DFT results

r2SCAN meta-GGA run on AgCrTiS4 (P1, No. 1) finished: S 3p orbital occupancy per atom = 4.7, sulfur 3p band centre (filled states only, valence band top at zero) = -3.02 eV
r2SCAN meta-GGA run on SrGa2Sn2 (I4/mmm, No. 139) finished: Sn 5p orbital occupancy per atom = 2.7, occupied Sn 5p band center relative to the Fermi level = -3.04 eV